monoclinic K$_{3}$Bi$_{2}$V$_{3}$O$_{12}$ (space group C2/c) / r²SCAN / computed least direct gap with spin-orbit coupling: 3.00 eV
orthorhombic Cs$_{2}$LiInSb$_{2}$ (space group Ibam) / r2SCAN+rVV10 / computed least direct gap with spin-orbit coupling: 0.71 eV
triclinic AgSbH$_{2}$F$_{8}$ (space group P-1) / r2SCAN+rVV10 / computed least direct gap with spin-orbit coupling: 2.82 eV
monoclinic C$_{6}$H$_{20}$I$_{4}$N$_{2}$O$_{2}$Pb (space group P2$_{1}$/c) / r2SCAN+rVV10 / computed least direct gap with spin-orbit coupling: 1.38 eV
Re2SCl8 (space group C2/m) / r2SCAN+rVV10 / computed least direct gap with spin-orbit coupling: 0.41 eV
orthorhombic La$_{2}$UO$_{6}$ (space group Immm) / r²SCAN / computed least direct gap with spin-orbit coupling: 1.99 eV
monoclinic La$_{3}$YTe$_{6}$ (space group P2$_{1}$/c) / r2SCAN+rVV10 / computed least direct gap with spin-orbit coupling: 1.39 eV
tetragonal Cu$_{2}$WSe$_{4}$ (copper tungsten selenide) (space group P-42m) / r2SCAN+rVV10 / computed least direct gap with spin-orbit coupling: 1.51 eV
orthorhombic Cs$_{3}$NaTe$_{2}$ (space group Ibam) / r2SCAN+rVV10 / computed least direct gap with spin-orbit coupling: 2.17 eV
rhombohedral C$_{12}$H$_{18}$F$_{12}$FeN$_{6}$Sb$_{2}$ (space group R-3) / r2SCAN+rVV10 / computed least direct gap with spin-orbit coupling: 2.94 eV
tetragonal K$_{2}$SrPa$_{2}$O$_{7}$ (space group I4/mmm) / r²SCAN / computed least direct gap with spin-orbit coupling: 3.19 eV
orthorhombic Cs$_{2}$PtP$_{2}$ (space group Cmcm) / r2SCAN+rVV10 / computed least direct gap with spin-orbit coupling: 1.03 eV
tetragonal Ba$_{2}$OTe (space group P4/nmm) / r2SCAN+rVV10 / computed least direct gap with spin-orbit coupling: 1.92 eV [expt.: optical gap = 3.0 eV (approximate value)]
K3PaGe2O8 (space group P-3m1) / r²SCAN / computed least direct gap with spin-orbit coupling: 2.60 eV
monoclinic Ag$_{2}$Sn$_{3}$Br$_{8}$ (space group C2/m) / r2SCAN+rVV10 / computed least direct gap with spin-orbit coupling: 2.23 eV
monoclinic AgGaTe$_{2}$ (silver gallium ditelluride) (space group P2$_{1}$/c) / r2SCAN+rVV10 / computed least direct gap with spin-orbit coupling: 0.78 eV [expt.: AgGaTe2 (chalcopyrite, I-42d): band gap = 1.32 eV (300 K)]
K2HgSi4O10 (space group P-1) / r²SCAN / computed least direct gap with spin-orbit coupling: 3.33 eV
Ba3Bi6MgSe13 (space group P21/m) / r2SCAN+rVV10 / computed least direct gap with spin-orbit coupling: 0.39 eV
Sr3SbP (space group P21/c) / r2SCAN+rVV10 / computed least direct gap with spin-orbit coupling: 1.06 eV
trigonal CsBiMgBr$_{6}$ (space group P312) / r2SCAN+rVV10 / computed least direct gap with spin-orbit coupling: 2.79 eV
RbSnSe2S (space group P-1) / r2SCAN+rVV10 / computed least direct gap with spin-orbit coupling: 1.60 eV
orthorhombic Tl$_{3}$NbO$_{4}$ (space group Imm2) / r²SCAN / computed least direct gap with spin-orbit coupling: 3.13 eV
rhombohedral CdTeF$_{6}$ (space group R-3) / r²SCAN / computed least direct gap with spin-orbit coupling: 4.03 eV
triclinic C$_{16}$H$_{28}$Cu$_{4}$I$_{4}$N$_{4}$O$_{2}$S$_{2}$ (space group P-1) / r2SCAN+rVV10 / computed least direct gap with spin-orbit coupling: 3.04 eV